| Formula | System | Functional | Remark | Result |
|---|---|---|---|---|
| one Nb atom on free-standing monolayer 1T-HfS2 with one S vacancy in the upper face | at the transition state for passing through | r²SCAN+rVV10 | - | E_def(sheet) 4.41 eV |
| single Re atom on S-deficient freestanding monolayer 1T-ZrS₂, one S atom removed from the top surface | at the first-order saddle point of the penetration path | r²SCAN+rVV10 | - | E_def(sheet) 3.78 eV |
| one V atom on free-standing monolayer 1H-WS2 with two neighbouring empty S columns | at the transition state for passing through | r²SCAN+rVV10 | - | E_def(sheet) 3.66 eV |
| defect-free freestanding 1H-MoS₂ monolayer with one Se atom on it | at the maximum of the minimum-energy path through the sheet | r²SCAN+rVV10 | bonds of the sheet break open; the guest pulls one of the sheet's atoms from its place | sheet distortion energy ΔE_dist 9.55 eV; total magnetization 0.00 Bohr magnetons |